{"formula": "Cu3NbS3Se", "sg": "R3m", "case": "neutral v_Nb defect, 32-atom cell, from the pure elements", "xc": "r2SCAN", "E_form [eV]": 6.04}
{"formula": "Mg2ZrAg2Ga2", "sg": "C2/m", "xc": "r2SCAN", "unit cell dimension b [Å]": 4.416, "lattice parameter c [Å]": 8.353, "crystallographic density D_x [g/cc]": 6.126, "nearest-neighbor distance averaged over all atoms [Å]": 2.704, "average bond length from Ag to its 11 closest atoms [Å]": 2.910}